Simulation summary

Co$_{2}$Fe$_{8}$GeSn (space group I4/mmm) by PET-OMat-S (machine-learned potential) -> elastic modulus C$_{44}$ 77.82 GPa, isotropic Poisson ratio (VRH) 0.276, polycrystalline longitudinal elastic wave velocity v$_{l}$ 4.884 km/s, transverse acoustic velocity v$_{T}$ in polycrystalline form 2.719 km/s, Debye temperature from elastic wave velocities 390.3 K
PdSe$_{3}$Te$_{2}$ (space group Pm) by HSE06 -> density of states within about 0.4 eV of the Fermi energy 0.218 states/eV per atom, highest Γ-point phonon frequency of the simulation cell 221.7 1/cm
O$_{5}$Ti$_{4}$ (space group I4/m) by LDA -> formation energy -3.15 eV/atom
AgF$_{8}$ScSr$_{2}$ (space group I4/mmm) by PET-MAD-S 1.6+D3(BJ) (machine-learned potential) -> elastic modulus C$_{44}$ 30.79 GPa, isotropic Poisson ratio (VRH) 0.317, polycrystalline longitudinal elastic wave velocity v$_{l}$ 5.382 km/s, transverse acoustic velocity v$_{T}$ in polycrystalline form 2.785 km/s, Debye temperature from elastic wave velocities 383.4 K
CNb$_{2}$Ta (space group P6$_{3}$/mmc) by r2SCAN -> formation energy -0.31 eV/atom
Ag$_{2}$PdS$_{2}$ (space group Cmc2$_{1}$) by PBEsol (remark: without LO-TO splitting) -> highest optical phonon frequency at Γ 311 1/cm
Co$_{6}$Pb$_{2}$SnZn$_{3}$ (space group Immm) by PBEsol -> average volume per atom 13.4 Å^3/atom
AlBa$_{2}$Si$_{3}$ (space group Imm2) by r2SCAN -> average volume per atom 26.5 Å^3/atom
Pb2SSe (space group C2/m) by LDA (remark: doubtful: the gap is so narrow that the bands may be inverted) -> average electron effective mass 0.11 m_e
CP$_{2}$V$_{2}$ (space group C2/m) by HSE06+D3(BJ) -> density of states within about 0.2 eV of the Fermi energy 0.252 states/eV per atom
GaHfInZr (space group P4mm) by OFR2 -> formation energy -0.42 eV/atom
SSeZn$_{2}$ (space group R3m) by PET-MAD-S 1.6 (machine-learned potential) -> average volume per atom 21.1 Å^3/atom